When a slab cut parallel to the (100) plane of PtSiS (around 9 angstroms thick, outermost sulfur swapped out for tellurium) is calculated with N12-SX, the ionization potential is 4.82 eV.

We ran HSEsol on Mg2Zn3SSe4(010) surface [No. 8] (thickness t = 6.0 Å) and found that its ionization potential is 6.52 eV.

We ran DFT (PBEsol) on InGaSb2(110) surface [No. 26] (thickness t = 7.7 Å) and found that its ionization potential is 4.59 eV.

We ran DFT (r2SCAN) on LaAuO3(100) surface [No. 11] (thickness t = 15.3 Å) and found that its ionization potential is 4.39 eV.

We ran DFT (PBEsol) on Mg2CdZn2S5(100) surface [No. 119] (thickness t = 5.9 Å) and found that its ionization potential is 5.92 eV.

We ran r2SCAN+D3(BJ) on the (11-20) surface of YAuO2 [R-3m] (12.4 Å film) and found that its ionization potential is 4.48 eV.

When a (110) film of CsSnS3 (about 7 Å thick) is calculated with hybrid DFT (HSE06), the ionization potential is 5.75 eV.

We ran N12-SX on a slab cut parallel to the (111) plane of Cs2MnBr6 (slab thickness of about 12 Å, indexed in the ordered cell, Cs atoms nearest the surface replaced with Tl) and found that its ionization potential is 7.18 eV.